crystal	system	theory	remark	shortest bond length C-H [Å]	longest bond length C-H [Å]	height above the adsorbate-free surface's top heavy atom [Å]
silanol-terminated SiO2 (α-cristobalite, (101) face) with 4.9 single ≡Si–OH sites per nm²	C atom (in C3H9Al; bonded to 3 H and Al; C-Al 2.03 Å) of the adsorbed product of the step O-SiMe3* + Al2Me6 → O-Al2Me5* + SiMe4 (earlier: SiMe3(NMe2) binds at O-H and loses NMe2 as HNMe2), coverage = 0.61/nm2	r²SCAN+rVV10	the product may have lower forms	1.09	1.10	1.2